formula; symmetry; system; theory; result
Pd3Au7; C2/m, No. 12; -; DFT (r2SCAN); density of states within about 0.4 eV of the Fermi level 0.359 states/eV per atom
Fe4Co5Ni7; P2/m; Zn substituting for Fe (site 4 of 4), 1 in 8; DFT (PBEsol); substitution energy -0.07 eV